Simulation summary

1. AlCl₂F adsorbed at the Al-terminated γ-TiAl(110) surface: rev-vdW-DF2 shortest bond from adsorbate Al to surface Ti 2.70 Å, shortest bond from adsorbate Al to surface Al 2.70 Å, shortest bond from adsorbate Cl to surface Al 2.58 Å, shortest bond from adsorbate F to surface Al 1.88 Å, Al-Cl bond length within the adsorbate 2.25 Å, Al-F bond length within the adsorbate 1.85 Å
2. adsorbed AlBr on Al-terminated Al₃Ti(110): rev-vdW-DF2 shortest bond from adsorbate Al to surface Ti 2.53 Å, shortest bond from adsorbate Al to surface Al 2.91 Å, Al-Br bond length within the adsorbate 2.28 Å